First-principles data

A surface Hf atom (bonded to 6 O, and to I of the adsorbate; 1.4 Å below the adsorbate-free surface's top heavy atom; one of 4 alike) beside reacted TiI4 (split into I3Ti (on Hf and O) and I (on Hf)) on bare monoclinic HfO2(-111) (coverage 0.76 per nm²) was studied in r2SCAN+rVV10 (remark: other products may be lower), where its shortest bond length Hf-O equals 2.01 Å, its longest bond length Hf-O equals 2.22 Å and its bond length Hf-I (to the adsorbate) equals 3.21 Å.